First-principles data

r2SCAN+rVV10 gives O-deficient, Ca-doped monoclinic Hf0.5Zr0.5O2 (P21/c), 9.38% of cation sites holding Ca and 4.69% of O sites empty for charge neutrality (σ = 0, single SQS configuration, Zr15Hf14Ca3O61) a mean Born effective charge of Ca of 2.50 e, a mean Born effective charge of Hf of 5.08 e, a mean Born effective charge of Zr of 5.16 e and a mean Born effective charge of O of -2.56 e.